Formula; Space group; Method; Remark; Result
UCN; C2/m, #12; r2SCAN; -; "maximum on-site magnetic moment 0.97 μ_B; volume magnetization μ0M 0.00 T; abs((N_↑ − N_↓)/(N_↑ + N_↓)) at EF 0.00 %; energy gain of the FM state over the most stable alternative spin configuration -22 meV per magnetic atom"
La9C48O8; P-3m1; r2SCAN+rVV10; -; "maximum on-site magnetic moment 0.40 μ_B; volume magnetization μ0M 0.07 T; abs((N_↑ − N_↓)/(N_↑ + N_↓)) at EF 8 %"
Ni₄MnGe₃O₁₂; R3̄, #148; r2SCAN+U; -; "maximum on-site magnetic moment 2.56 μ_B; volume magnetization μ0M 0.30 T; energy gain of the FM state over the most stable alternative spin configuration -27 meV per magnetic atom"
Ni₂ZrSi; P6₃/mmc, #194; r2SCAN; the magnetic order is undecided; "maximum on-site magnetic moment 0.11 μ_B; volume magnetization μ0M 0.05 T; abs((N_↑ − N_↓)/(N_↑ + N_↓)) at EF 38 %; energy gain of the FM state over the most stable alternative spin configuration 1.4 meV per magnetic atom"